crystal & case & method & result \\
\hline
BH3 adsorbed on silicon (100)-(2×1) with one OH and one H on every dimer, the OH groups lined up on the same side of the row & 0.85 intact molecules per nm² & r2SCAN+rVV10 & min. d(B–O), adsorbate B to surface O 1.62 Å; largest B-H bond length change upon adsorption 0.029 Å \\
H interstitial at the asymmetric Σ75 (3 -4 0)/(2 -11 10) grain boundary in fcc Cu (misorientation 52.2°) & site ranked 137 of 151 by stability with a machine-learned interatomic potential (1 = most stable), 1.04 solute atoms/nm² & r2SCAN & minimum H-Cu internuclear distance 1.65 Å; net Bader charge of the H solute atom -0.29 e; volume of the Voronoi polyhedron around the H solute 7.0 Å3 \\